DFT results

Within rev-vdW-DF2//r2SCAN+rVV10, dicarbonyl(methylcyclopentadienyl)(nitrosyl)molybdenum adsorbed on a full inhibitor layer of acetic acid (bound by AcOH + OH* → C2H3O2* + H2O; 3.4 per nm²) on a-SiO₂ (4.1 OH/nm²) (1.45 nm² of surface per supercell) (remark: not checked against measurements; one patch of a glass that a learned potential made; the slab has a lower form) is found to have a molecular adsorption energy (negative if bound) of -0.63 eV.
The reaction Ru(tmm)(CO)3 → Ru(tmm)(CO)2* + CO* (Ru(tmm)(CO)3 = tricarbonyl(trimethylenemethane)ruthenium) at a full inhibitor layer of 1,2-ethanedithiol (bound by ethanedithiol → C2H5S2* + ½ H2; 3.2 per nm²), less one molecule per cell, on clean (0001) surface of ruthenium (1.57 nm² of surface per supercell) was studied in optB88-vdW//r2SCAN+rVV10 (remark: not checked against measurements; an unconfirmed saddle; other bonds change too), where its transition-state energy (relative to the separated reactants) equals -1.19 eV, its activation barrier (from the adsorbed state) equals 1.23 eV and its shift of the transition-state energy by the inhibitor (inhibited less uninhibited surface, each at its best site) equals 1.96 eV.
Within optB88-vdW//r2SCAN+rVV10, H2 adsorbed on a full inhibitor layer of octylphosphonic acid (bound by OctPO3H2 → PC8H18O3* + ½ H2; 5.4 per nm²) on clean (110) surface of tungsten (1.48 nm² of surface per supercell) (remark: r2SCAN+rVV10 missed its lab check on layers' densities and losses) is found to have a molecular adsorption energy (negative if bound) of -0.02 eV.
Within transition-state theory on r2SCAN+rVV10, the reaction Ru(EtCp)2 → Ru(EtCp)* + EtCp* (Ru(EtCp)2 = bis(ethylcyclopentadienyl)ruthenium) on (001)-oriented monoclinic HfO₂ with an aminated surface of 3.8 NH₂ bridges and 3.8 OH bridges per nm² (1.06 nm² slab cell, gas phase at 10 Pa) (remark: this method missed its lab check on sticking probabilities; a lower path may exist; crowded by its periodic images; the slab has a lower form; with estimated vibrations) is found to have a log10 of the prefactor of the reaction from the adsorbed state in s⁻¹ (250 °C) of 13.2 and a log10 of the rate constant of the reaction from the adsorbed state in s⁻¹ (250 °C) of -17.4.
The reaction Mo(CO)6 → Mo(CO)5* + CO* at a full inhibitor layer of bis(dimethylamino)dimethylsilane (bound by SiMe2(NMe2)2 → SiC4H12N* + C2H6N*; 1.1 per nm²) on clean (100) surface of TiN (1.78 nm² slab cell, gas phase at 10 Pa) was studied in transition-state theory on rev-vdW-DF2//r2SCAN+rVV10 (remark: not checked against measurements; no saddle was found; the products lie above the transition state; with estimated vibrations), where its log10 of the forward rate per site in s⁻¹, ignoring the reverse reaction (250 °C) equals -2.6.
Within transition-state theory on r2SCAN+rVV10, the reaction O-H* + Ru(EtCp)2 → O-Ru(EtCp)* + EtCpH (Ru(EtCp)2 = bis(ethylcyclopentadienyl)ruthenium) at a full inhibitor layer of aniline (bound by aniline + OH* → C6H6N* + H2O; 4.3 per nm²), less one molecule per cell, on amorphous InGaZnO4 with 6.9 OH per nm² (1.16 nm² cell, gas at 10 Pa) (remark: not checked against measurements; a spectator ligand has slipped on or left its metal; an upper limit; from a constrained structure, not a true saddle; one patch of a glass that a learned potential made; the slab has a lower form; with estimated vibrations) is found to have a log10 of the reverse rate constant in s⁻¹ (250 °C) of 10.9 and a log10 of the reaction probability per collision (250 °C) of -31.4.
The reaction N-H* + HfCp(NMe2)3 → N-Hf(NMe2)3* + CpH (HfCp(NMe2)3 = (cyclopentadienyl)tris(dimethylamido)hafnium) on a-Si₃N₄ slab terminated by NH₂ (4.3 nm⁻²) and NH (4.3 nm⁻²) (1.16 nm² of surface per supercell) was studied in rev-vdW-DF2//r2SCAN+rVV10 (remark: not checked against measurements; its edge-sharing tetrahedra may be unusually reactive; one patch of a glass that a learned potential made; the slab has a lower form), where its reaction energy (from the separated reactants to the adsorbed products) equals -0.47 eV, its reaction energy (from the separated reactants to the separated products) equals -0.09 eV and its desorption energy of the gaseous product equals 0.38 eV.
The reaction C3H7O* → C3H7* + O* at a full inhibitor layer of isopropanol (bound by iPrOH → C3H7O* + ½ H2; 3.4 per nm²) on clean (111) surface of copper (1.48 nm² of surface per supercell) was studied in rev-vdW-DF2//r2SCAN+rVV10 (remark: r2SCAN+rVV10 missed its lab check on layers' densities and losses), where its activation barrier equals 1.81 eV.
Within transition-state theory on optB88-vdW//r2SCAN+rVV10, the reaction Ru(tmm)(CO)3 → C7H5O3Ru* + H* (by C-H scission; Ru(tmm)(CO)3 = tricarbonyl(trimethylenemethane)ruthenium) on clean (100) surface of TiC (1.21 nm² slab cell, gas phase at 10 Pa) (remark: r2SCAN+rVV10 missed its lab check on sticking probabilities; a lower, reacted state exists; with estimated vibrations) is found to have a log10 of the rate constant of the reaction from the adsorbed state in s⁻¹ (250 °C) of -2.8.
Within transition-state theory on ωB97M-V//r2SCAN+rVV10, bis(tert-butylimido)bis(dimethylamido)molybdenum adsorbed on H/Si(100)-(2×1) at one H per dimer atom (2.36 nm² slab cell, gas phase at 10 Pa) (remark: not checked against measurements) is found to have a log10 of the equilibrium fractional coverage by the intact molecule, ignoring reactions (250 °C) of -8.4.
Within transition-state theory on optB88-vdW//r2SCAN+rVV10, the reaction [C8H17O3P]H* + MoO2Cl2 → [C8H17O3P]MoOCl2(OH)* at a full inhibitor layer of octylphosphonic acid (bound by OctPO3H2 → PC8H18O3* + ½ H2; 5.9 per nm²), less one molecule per cell, on clean (110) surface of molybdenum (1.54 nm² slab cell, gas phase at 10 Pa) (remark: not checked against measurements; an unconfirmed saddle; other bonds change too; the product can fall back, so it assumes a further step that takes 1 s; the reference layer relaxed to a lower form; with estimated vibrations) is found to have a log10 of the net rate per site in s⁻¹, ignoring competing reactions (250 °C) of -10.7, a log10 of the net rate per site in s⁻¹, ignoring competing reactions (400 °C) of -11.5 and a log10 of the net rate per site in s⁻¹, ignoring competing reactions (550 °C) of -12.0.
Within transition-state theory on HSE06-D3(BJ)//r2SCAN+rVV10, H2 adsorbed on amorphous MoO3 with 4.1 OH per nm² (a model of molybdenum's native oxide), carrying the product of O-H* + Ru(EtCp)(NC4H4) → O-Ru(EtCp)* + pyrrole (1.46 nm² slab cell, gas phase at 10 Pa) (remark: not checked against measurements; one patch of a glass that a learned potential made; the precursor's own reaction is doubtful) is found to have a log10 of the equilibrium fractional coverage by the intact molecule, ignoring reactions (250 °C) of -7.0.